Simulation summary

ωB97M-V//r²SCAN+rVV10 predicts that Hf(OMe)4 adsorbed on Si(100)-(2×1), with one Cl on each dimer atom (coverage 0.85 per nm², intact) (remark: not checked against measurements; counts from the monomer, though the vapour can be largely dimers; at best metastable, as a reacted form is lower in r2SCAN+rVV10) has an adsorption energy, defined as E(adsorbate/surface) − E(surface) − E(free adsorbate) of -0.50 eV.

r²SCAN+rVV10//rev-vdW-DF2 predicts that TaCp(CO)4 adsorbed on Si-terminated TaSi2(10-12) (remark: the same calculation in rev-vdW-DF2 missed its lab check; the surface itself rearranges) has an energy of adsorption (negative = exothermic) of -1.39 eV and an E_form using solid Ta and CH4, H2O and H2 gases as references of 13.43 eV.